Simulation summary

bond-breaking step C$_2$H$_5$* → CH$_3$* + CH$_2$* on the Mo/Si-terminated (110) slab of tetragonal MoSi$_2$ by r²SCAN+rVV10//rev-vdW-DF2 (remark: not checked against measurements) -> energy change of the surface reaction, each species adsorbed on its own -0.13 eV
fluorine-modified bixbyite Y$_2$O$_3$(111) with bridging fluorine at an areal density of 3.1 atoms/nm², etch step *YF + *O + HF(g) + HF(g) → *YF-F + *O-H + HF(g) (HF splitting its H-F bond over YF and O, with a second HF as the proton's relay), at a site with one Y that starts bonded to O at 2.21, O at 2.27, O at 2.30, O at 2.32, O at 2.34 and F at 2.40 Å, 1.94 nm² cell by HSE06-D3(BJ)//r²SCAN+rVV10 (remark: not checked against measurements) -> ΣE(isolated products) − ΣE(isolated reactants) -1.53 eV, overall reaction energy at the best site identified (reactants and products both separated) -1.57 eV, final-state energy relative to the separated reactants (products still adsorbed) -2.26 eV, desorption energy of the gas-phase product 0.73 eV
Ir(acac)3* → Ir(CH$_3$C(O)CHC(CH$_2$)O)(acac)2* + H* on Ir(100), acac: acetylacetonate by optB88-vdW//rev-vdW-DF2 (remark: this method puts whole depositions too far uphill) -> energy change of the surface reaction, each species adsorbed on its own -1.50 eV
surface reaction CH3C(CH2)NCCH3* → CH3CNC(CH2)CH2* + H* over θ-CuAl2(101) (Al/Cu termination) by optB88-vdW//rev-vdW-DF2 (remark: not checked against measurements) -> energy change of the surface reaction, each species adsorbed on its own 0.17 eV
decomposition of chemisorbed or physisorbed Hf(NH$_3$)I to surface-bound Hf(NH$_3$) and I on Hf/N-terminated HfN(100) by rev-vdW-DF2 (remark: this method puts whole depositions too far uphill) -> energy change of the surface reaction, each species adsorbed on its own 0.58 eV
the reaction NH3* + F* → NH2* + HF* on Al-terminated D023-ZrAl3(110) by RPBE//rev-vdW-DF2 (remark: not checked against measurements) -> energy change of the surface reaction, each species adsorbed on its own 0.99 eV
surface reaction CH$_3$(ads) + O(ads) → CH$_2$(ads) + OH(ads) on Rh(100) by r²SCAN+rVV10//rev-vdW-DF2 (remark: not checked against measurements) -> energy change of the surface reaction, each species adsorbed on its own -0.30 eV
acac elimination, SiCl$_3$OC(CH$_3$)(CHC(CH$_3$)(O))* → acac* + SiCl$_3$*, on Ni/Si-terminated NiSi(010) (b < a < c axis convention), acac: acetylacetonate by rev-vdW-DF2 (remark: not checked against measurements; a lower, chelated state may have been missed) -> energy change of the surface reaction, each species adsorbed on its own -1.04 eV
the reaction SiF2* → SiF* + F* on Si-terminated HfSi(210) (axes b < c < a) by rev-vdW-DF2 (remark: not checked against measurements) -> energy change of the surface reaction, each species adsorbed on its own -0.02 eV
bond cleavage in Si$_3$H$_8$* yielding SiH$_3$SiH$_2$SiH$_2$* and H* on the Co/Si-terminated (100) facet of CoSi decorated with Si adatoms at 13.7 nm⁻², surface cell area 1.17 nm² by rev-vdW-DF2 (remark: not checked against measurements) -> energy change of the surface reaction, each species adsorbed on its own -1.04 eV
densified amorphous SiO$_2$ network, reaction Si-O + H2 → Si-H + H-O of one molecule with one Si-O bond, representative scissile bond of 1.62 Å, attacked Si center 4-fold coordinated by O, departing O 2-fold by Si with a bond angle of 137° by rev-vdW-DF2 on r²SCAN+rVV10 geometries (remark: the same calculation in r2SCAN+rVV10 missed its lab check on reaction energies; the glass is a bond-switching model) -> ΔE$_{rxn}$ (vs. free molecule + empty glass, negative = favourable) 1.97 eV
NH$_2$/H-terminated AlN(10-10) (one NH$_2$ per surface Al, one H per surface N), reaction N-AlMeCl* + N → N-AlCl(CH2)* + NH (hydrogen abstraction by a radical; following N-H* + AlMe2Cl → N-AlMeCl* + CH4; the grafted Al is bonded to one N and one NH2 of the surface), 0.93 nm² supercell by RPBE//r²SCAN+rVV10 (remark: not checked against measurements) -> final-state energy with the by-product desorbed, referenced to the isolated reactants 0.53 eV
anatase TiO$_2$(001) surface hydroxylated with 4.7 singly coordinated (terminal) OH per nm², reaction (O)2Ti(NMe2)2* + H2O → (O)2Ti(NMe2)(OH)* + HNMe2 (co-reactant's ligand exchange; following O-H* + Ti(NMe2)4 → O-Ti(NMe2)3* + HNMe2 and then O-H* + O-Ti(NMe2)3* → (O)2Ti(NMe2)2* + HNMe2; the grafted Ti is bonded to two O of the surface), 1.28 nm² surface cell by r²SCAN+rVV10 (remark: not checked against measurements; the starting fragment isn't quite the equation's) -> energy change on going from the separated reactants to the separated products -0.26 eV, reaction energy excluding product desorption (separated reactants to adsorbed products) -1.24 eV, product desorption energy 0.98 eV
the reaction SiH3OCH(CH3)2* → CH3CH(CH3)O* + SiH3* on Si/Ti-terminated C54-TiSi2(131) (axes a < b < c) by r²SCAN+rVV10//rev-vdW-DF2 (remark: not checked against measurements) -> energy change of the surface reaction, each species adsorbed on its own -0.84 eV
HfO$_2$(001) (monoclinic phase, bare surface), etch step *HfCl2 + HCl(g) → *HfCl2-Cl + H (on 1 O), where Cl is shared with Hf (HCl splitting its H-Cl bond; once the site has reacted with 2 HCl), 1.06 nm² surface cell by RPBE//r²SCAN+rVV10 (remark: not checked against measurements; the surface is metastable, as it has a lower form) -> energy of the product relative to the separated reactants -0.27 eV
surface reaction CHNH$_2$* → NH$_2$* + CH* on η2 CuAl(001) (Al/Cu termination, b < c < a setting) by RPBE//rev-vdW-DF2 (remark: not checked against measurements) -> energy change of the surface reaction, each species adsorbed on its own -0.76 eV
fivefold-coordinated site on GaF$_3$(01-12), ligand transfer F* + SOCl2 → Cl* + SOFCl, which hands Cl to a top Ga atom (originally bonded to 5 F), 2.01 nm² surface cell by HSE06-D3(BJ)//r²SCAN+rVV10 (remark: not checked against measurements; the ligand ends on another atom) -> reaction energy from the most strongly bound state found to the separated products 1.19 eV
reaction Al(C2H5)(EtCp)* → Al(EtCp)* + C2H5* on Al-terminated Ni2Al3(10-11) by rev-vdW-DF2 (remark: this method puts whole depositions too far uphill; an adsorbate's ring lies on the surface, and has nearly left its metal) -> energy change of the surface reaction, each species adsorbed on its own -0.19 eV
(0001)-oriented β-Si$_3$N$_4$ covered by NH$_2$ and NH species at respective areal densities of 6.0 and 6.0 per nm², etch step (*N)GeF3 + HF(g) → *NH + GeF4(g) (HF breaking the last Ge-N back bond; once the site has reacted with 2 HF; Ge in place of the reacting Si atom; the site also has a dative bond to *NH; the site also has a dative bond to *NH2), 1.50 nm² surface cell by r²SCAN+rVV10 (remark: not checked against measurements; other bonds change too; the by-product is still bonded; the reference surface relaxed to a lower form) -> final-state energy relative to the separated reactants (products still adsorbed) -0.96 eV, desorption energy of the gas-phase product 1.64 eV
elementary step Al(CH3CH(CH2)CH3)2* + RuCl4* → Al(CH3CH(CH2)CH3)2Cl* + RuCl3* on RuAl(110) with mixed Al/Ru termination by optB88-vdW//rev-vdW-DF2 (remark: this method puts whole depositions too far uphill) -> energy change of the surface reaction, each species adsorbed on its own 0.18 eV
reaction CH3* → CH2* + H* on Si-terminated NiSi2(111) precovered with 5.2 CH3 per nm², surface cell area 1.15 nm² by optB88-vdW//rev-vdW-DF2 (remark: not checked against measurements) -> energy change of the surface reaction, each species adsorbed on its own 0.86 eV
otherwise bare GaAs(110) surface under +1.5% biaxial strain, reaction H* + H* → H2(g) (recombinative desorption) at two bonded surface atoms (Ga-H and As-H), 1.39 nm² surface cell by HSE06-D3(BJ)//r²SCAN+rVV10 (remark: not checked against measurements) -> reaction energy with products at infinite separation 0.24 eV, reaction energy, final state = products on the surface before desorption 0.13 eV, product desorption energy 0.11 eV
H/Si(100)-(2×1) with H-Si-Si-H dimers, etch step (*Si)2(*SiH)SiH + F2(g) → (*Si)(*SiH)SiHF + *SiF (F2 breaking the Si-Si back bond; doped with As; As in place of a subsurface Si, two bonds from the site), 1.18 nm² surface cell by r²SCAN+rVV10 (remark: not checked against measurements; a state is metallic, and so sensitive to the k-mesh) -> reaction energy from separated reactants to product at the most favorable site found -6.92 eV
the reaction CH3OH* → CH3* + OH* on Ru(10-15) precovered with 1.8 (EtCp) per nm², 1.69 nm² cell by optB88-vdW//rev-vdW-DF2 (remark: not checked against measurements) -> energy change of the surface reaction, each species adsorbed on its own -1.32 eV